Simulation summary

Calculations on the reaction O-H* + Hf(NEtMe)4 → O-Hf(NEtMe)3* + HNEtMe (Hf(NEtMe)4 = tetrakis(ethylmethylamido)hafnium) at a full inhibitor layer of (dimethylamino)trimethylsilane (bound by SiMe3(NMe2) + H* → SiC3H9* + C2H7N; 2.5 per nm²), less one molecule per cell, on a-HfO2 with a surface OH coverage of 6.7 per nm² (1.19 nm² surface unit cell, gas-phase pressure of 10 Pa) with transition-state theory on HSE06-D3(BJ)//r2SCAN+rVV10 (remark: not checked against measurements; crowded by its periodic images; from a constrained structure, not a true saddle; one patch of a glass that a learned potential made; the top may be a constrained point on the way into the layer; with estimated vibrations) yield a log10 of the site-normalised net rate (s⁻¹) at 150 °C, parallel reactions not considered of -0.8 and a log10 of the site-normalised net rate (s⁻¹) at 250 °C, parallel reactions not considered of -2.3.